DFT results

* intermetallic Fe₄PtNi (Cmmm, #65), (001)-plane biaxial strain: -1.6%: PBEsol+DMFT highest long-lived on-site d-electron moment in the paramagnetic (PM) phase 1.883 μ_B, largest instantaneous d-electron local moment 2.436 μ_B, quasiparticle mass enhancement 4.055
* Cr3Sn (Pm-3n): PBEsol+DMFT highest long-lived on-site d-electron moment in the paramagnetic (PM) phase 0.394 μ_B, largest instantaneous d-electron local moment 2.095 μ_B, quasiparticle mass enhancement 1.453